DFT results

tetragonal NbSi2Ta2(100) slab (P4/mbm), 6.7 Å thin film
functional: DFT-r2SCAN
surface energy per unit area: 2.65 J/m^2